According to r2SCAN+rVV10, the band of the Si-O stretch of OH bonded to Hf and Si (mixed with the torsion of OH bonded to Si; 2 modes per cell) at the reacting site before the step Hf-O-H* + TiCl4 → Hf-O-TiCl3* + HCl (earlier: HfCl4 binds at O-H and loses Cl as HCl, then H2O replaces the grafted group's Cl with OH, releasing HCl (three times)) on Q³ α-cristobalite SiO2(101) surface (4.9 SiOH nm⁻²) (cell area 1.6 nm²) has a mean internuclear distance r of the bonds taking part in the stretch of 1.668 Å, a longitudinal interatomic force constant (Cartesian IFC) of the bond of 19.9 eV/Å² and a contribution of the assigned motion to the band of 47 %.